Calculated properties

According to r²SCAN+U, Sr6NiRu2O12 (space group C2/m) (at 600 K) has a median free path ℓ of the phonons that carry heat of 13 nm, a median vg of heat-carrying phonons of 3.2 km s⁻¹ and a median τ of heat-carrying phonons of 4.1 ps.